Computed values

crystal; case; method; remark; result
perovskite SrTiO3; (110) film clamped to the lattice of SrMoO3, space group P1, pseudocubic axes a ≤ b, single domain at 0 K and fixed strain; DFT-PBEsol; "the same calculation in r2SCAN+rVV10 missed its lab check; seems to include a switch that may be irreversible; the cell is polar, so this may be a frozen ferroelectric's response; omits the quantum motion that keeps real SrTiO3 non-polar"; "permittivity between fields of ±1 MV/cm (normal to the film) 288; polarization induced by 1 MV/cm (normal to the film, in the stiffer sense) 25.01 μC/cm²; energy density stored at 1 MV/cm (normal to the film, in the stiffer sense) 4.69 J/cm³"
perovskite-structured CaSnO3; stress-free, space group Pnma, pseudocubic axes a ≤ b ≤ c, single domain at 0 K and fixed strain; r2SCAN+rVV10 with PBEsol's Born charges and ε∞; not checked against measurements; "permittivity between fields of ±1 MV/cm (along a) 20.3; polarization induced by 1 MV/cm (along a) 1.71 μC/cm²; energy density stored at 1 MV/cm (along a) 0.85 J/cm³"